DFT results

* orthorhombic La₇AsP₅ (Cmcm, No. 63): r2SCAN+rVV10 La–P nearest-neighbor distance 2.85 angstrom, La–As nearest-neighbor distance 3.06 angstrom
* tetragonal Ba-Mg-Sn compound BaMgSn₃ (I4mm, No. 107): r2SCAN Mg–Sn nearest-neighbor distance 2.84 angstrom, Ba–Sn nearest-neighbor distance 3.82 angstrom
* tetragonal Ba-Mg-Ga compound BaMg₂Ga₂ (I4/mmm, No. 139): r2SCAN shortest Ga–Ga bond length 2.56 angstrom, Mg–Ga nearest-neighbor distance 2.86 angstrom, Ba–Ga nearest-neighbor distance 3.58 angstrom
* orthorhombic Y-Rh-Pt-In compound Y₂RhPtIn₄ (Amm2, No. 38): r2SCAN Rh–In nearest-neighbor distance 2.74 angstrom, Pt–In nearest-neighbor distance 2.76 angstrom, Y–Rh nearest-neighbor distance 2.93 angstrom, Y–Pt nearest-neighbor distance 2.98 angstrom
* HgIn2UI6 (P1): r2SCAN+U U–I nearest-neighbor distance 2.99 angstrom, Hg–In nearest-neighbor distance 3.30 angstrom, In–I nearest-neighbor distance 3.30 angstrom
* orthorhombic Y-Mg-Ag compound Y₃Mg₂Ag₃ (Immm, No. 71): r2SCAN Mg–Ag nearest-neighbor distance 2.85 angstrom, Y–Ag nearest-neighbor distance 3.09 angstrom
* monoclinic sodium cobalt fluoride (Na₃CoF₇) (Cm, No. 8): r2SCAN+U Co–F nearest-neighbor distance 1.78 angstrom, Na–F nearest-neighbor distance 2.10 angstrom
* monoclinic silver manganese chloride (AgMnCl₅) (Cc, No. 9): r2SCAN+U+rVV10 Mn–Cl nearest-neighbor distance 2.24 angstrom, Ag–Cl nearest-neighbor distance 2.45 angstrom
* Rb2AgPu3O12 (R-3m): r2SCAN Pu–O nearest-neighbor distance 1.81 angstrom, Ag–O nearest-neighbor distance 2.42 angstrom, Rb–O nearest-neighbor distance 3.07 angstrom
* tetragonal GdZnSbO (P4/nmm, No. 129): r2SCAN Gd–O nearest-neighbor distance 2.31 angstrom, Zn–Sb nearest-neighbor distance 2.70 angstrom
* rhombohedral K₄SeS (R3̄m, No. 166): r2SCAN+rVV10 K–S nearest-neighbor distance 3.18 angstrom, K–Se nearest-neighbor distance 3.27 angstrom
* rhombohedral Sn₂SeS (R3̄m, No. 166): r2SCAN+rVV10 Sn–S nearest-neighbor distance 2.90 angstrom, Sn–Se nearest-neighbor distance 2.98 angstrom
* NbV5Ir2 (P-4m2): r2SCAN shortest V–V bond length 2.39 angstrom, Nb–V nearest-neighbor distance 2.42 angstrom, V–Ir nearest-neighbor distance 2.67 angstrom
* tetragonal Mg-Ag compound MgAg₃ (I4/mmm, No. 139): r2SCAN shortest Ag–Ag bond length 2.91 angstrom, Mg–Ag nearest-neighbor distance 2.91 angstrom
* orthorhombic lanthanum rhodium iridium boride (La₂Rh₂Ir₃B₄) (Fmmm, No. 69): r2SCAN Rh–B nearest-neighbor distance 2.14 angstrom, Ir–B nearest-neighbor distance 2.19 angstrom, La–B nearest-neighbor distance 3.06 angstrom
* monoclinic sodium cerium indium sulfide (Na₂CeInS₄) (P2/m, No. 10): r2SCAN In–S nearest-neighbor distance 2.70 angstrom, Ce–S nearest-neighbor distance 2.82 angstrom, Na–S nearest-neighbor distance 2.86 angstrom
* orthorhombic cesium calcium bismuth fluoride (CsCaBiF₆) (Imma, No. 74): r2SCAN Ca–F nearest-neighbor distance 2.18 angstrom, Bi–F nearest-neighbor distance 2.25 angstrom, Cs–F nearest-neighbor distance 2.86 angstrom
* rhombohedral BaSrTeSe (R3m, No. 160): r2SCAN+rVV10 Sr–Se nearest-neighbor distance 3.20 angstrom, Ba–Se nearest-neighbor distance 3.30 angstrom, Sr–Te nearest-neighbor distance 3.32 angstrom
* monoclinic La-Pd-Al compound La₃Pd₂Al₄ (C2/m, No. 12): r2SCAN Pd–Al nearest-neighbor distance 2.51 angstrom, La–Al nearest-neighbor distance 3.22 angstrom
* orthorhombic palladium silver arsenide (Pd₂AgAs) (Cmcm, No. 63): r2SCAN Pd–As nearest-neighbor distance 2.47 angstrom, Ag–As nearest-neighbor distance 2.88 angstrom
* orthorhombic Sr-Au-Al compound SrAu₃Al₃ (Pmmn, No. 59): r2SCAN Au–Al nearest-neighbor distance 2.56 angstrom, Sr–Au nearest-neighbor distance 3.24 angstrom
* cubic cesium barium cadmium chloride (Cs₂BaCdCl₆) (Fm3̄m, No. 225): r2SCAN+rVV10 Cd–Cl nearest-neighbor distance 2.60 angstrom, Ba–Cl nearest-neighbor distance 2.95 angstrom, Cs–Cl nearest-neighbor distance 3.93 angstrom
* tetragonal Nb-Be compound Nb₃Be₂ (P4/mbm, No. 127): r2SCAN shortest Be–Be bond length 2.09 angstrom, Nb–Be nearest-neighbor distance 2.54 angstrom
* monoclinic C₆H₄F₂ (difluorobenzene) (P2₁/c, No. 14): r2SCAN+rVV10 C–H nearest-neighbor distance 1.08 angstrom, C–F nearest-neighbor distance 1.34 angstrom
* hexagonal niobium ruthenium boride (Nb₇Ru₆B₈) (P6/m, No. 175): r2SCAN shortest B–B bond length 1.86 angstrom, Ru–B nearest-neighbor distance 2.23 angstrom, Nb–B nearest-neighbor distance 2.37 angstrom
* orthorhombic yttrium palladium silicide (YPd₄Si) (Cmmm, No. 65): r2SCAN Pd–Si nearest-neighbor distance 2.51 angstrom, Y–Pd nearest-neighbor distance 2.88 angstrom
* hexagonal Sc-Zr-Ag compound Sc₆Zr₂Ag (P6̄2m, No. 189): r2SCAN Sc–Ag nearest-neighbor distance 2.88 angstrom, Sc–Zr nearest-neighbor distance 3.12 angstrom
* orthorhombic Ba₇SiN₆ (Pbcn, No. 60): r2SCAN Si–N nearest-neighbor distance 1.80 angstrom, Ba–N nearest-neighbor distance 2.59 angstrom
* hexagonal Zr₄InC₂S (P6̄m2, No. 187): r2SCAN Zr–C nearest-neighbor distance 2.31 angstrom, Zr–S nearest-neighbor distance 2.69 angstrom, Zr–In nearest-neighbor distance 3.18 angstrom
* monoclinic C₁₅H₂₂O₂ (P2₁, No. 4): r2SCAN+rVV10 C–H nearest-neighbor distance 1.09 angstrom, C–O nearest-neighbor distance 1.21 angstrom, shortest C–C bond length 1.35 angstrom
* hexagonal Ba-Au-Zn-Sn compound Ba₂AuZnSn₂ (P6̄m2, No. 187): r2SCAN Au–Sn nearest-neighbor distance 2.71 angstrom, Zn–Sn nearest-neighbor distance 2.71 angstrom, Ba–Sn nearest-neighbor distance 3.67 angstrom
* monoclinic cesium neptunium plutonium telluride (Cs₂Np₂PuTe₆) (C2/m, No. 12): r2SCAN+rVV10 Pu–Te nearest-neighbor distance 3.09 angstrom, Np–Te nearest-neighbor distance 3.13 angstrom, Cs–Te nearest-neighbor distance 3.80 angstrom